DFT results

PET-OMat-S (machine-learned potential) gives V2B3 (vanadium boride) (Cmcm) (+3% strain along [100], no Poisson relaxation) (remark: without LO-TO splitting) a highest phonon wavenumber at q = 0 (without LO–TO splitting) of 906 cm⁻¹.
GGA-PBEsol predicts that LiBeAs (lithium beryllium arsenide) (P63/mmc) (remark: without LO-TO splitting) has a highest phonon wavenumber at q = 0 (without LO–TO splitting) of 616 cm⁻¹.
BEEF-vdW predicts that intermetallic Hf2Mo (P-3m1) (remark: without LO-TO splitting) has a highest phonon wavenumber at q = 0 (without LO–TO splitting) of 167 cm⁻¹.
GGA-PBEsol predicts that TiV5 (C2/m) (remark: without LO-TO splitting) has a highest phonon wavenumber at q = 0 (without LO–TO splitting) of 251 cm⁻¹.
LDA predicts that Rb3VSe4 (rubidium vanadium selenide) (I-43m) (remark: without LO-TO splitting) has a highest phonon wavenumber at q = 0 (without LO–TO splitting) of 369 cm⁻¹.
r²SCAN+D3(BJ) gives Sb2S3 (P21/c) (+1.6% (010) biaxial strain, out-of-plane dimension fixed) (remark: without LO-TO splitting) a highest phonon wavenumber at q = 0 (without LO–TO splitting) of 351 cm⁻¹.
GGA-PBEsol gives MgCdHg3S5 (magnesium cadmium mercury sulfide) (R3m) (under biaxial strain of -4.5% in the (10-10) plane) (remark: without LO-TO splitting) a highest phonon wavenumber at q = 0 (without LO–TO splitting) of 367 cm⁻¹.
BEEF-vdW predicts that CsBrF2 (P63/mmc) (remark: without LO-TO splitting) has a highest phonon wavenumber at q = 0 (without LO–TO splitting) of 461 cm⁻¹.
GGA-PBEsol predicts that rock-salt PbSe (Fm-3m) (-1.2% uniaxial strain along [111]) (remark: without LO-TO splitting) has a highest phonon wavenumber at q = 0 (without LO–TO splitting) of 57 cm⁻¹. When unstrained PbSe (Fm-3m) is measured, the zone-centre TO phonon is 44 cm⁻¹ (300 K).
PET-OMat-S (machine-learned potential) gives MgCd3STe3 (Amm2) (remark: without LO-TO splitting) a highest phonon wavenumber at q = 0 (without LO–TO splitting) of 262 cm⁻¹.
PET-OMat-S (machine-learned potential) gives intermetallic Pd2Ag2Al (I4/mmm) (+1.5% shear, axes [100] and [001]) (remark: without LO-TO splitting) a highest phonon wavenumber at q = 0 (without LO–TO splitting) of 307 cm⁻¹.
r²SCAN+D3(BJ) gives InSnS3 (indium tin sulfide) (P-31m) (at the lattice parameters of InGeS3) (remark: without LO-TO splitting) a highest phonon wavenumber at q = 0 (without LO–TO splitting) of 378 cm⁻¹.